{"formula": "Sr₃CaSiGeO₈", "sg": "C2, No. 5", "xc": "HISS", "vt (polycrystal) [km s⁻¹]": 2.934, "θD^el [K]": 397.9}
{"formula": "ordered HgS₀.₂₅Se₀.₇₅", "sg": "Pmmm, No. 47", "xc": "SevenNet-0 (machine-learned potential)", "minimum optical phonon frequency ω_min at the Γ point (imaginary modes negative) [cm⁻¹]": -123.0}
{"formula": "Mg₂PN₃", "sg": "Cmc2₁, No. 36", "xc": "r2SCAN meta-GGA", "minimum optical phonon frequency ω_min at the Γ point (imaginary modes negative) [cm⁻¹]": 241.3, "ε∞ (isotropic average)": 3.970, "long-wavelength index of refraction (isotropic average)": 1.992}
{"formula": "ZnPbF₆", "sg": "R-3, No. 148", "case": "+1% uniaxial strain along [1-100]", "xc": "HSE06 hybrid DFT", "remark": "without LO-TO splitting", "maximum zone-center phonon frequency (no LO-TO splitting) [cm⁻¹]": 583}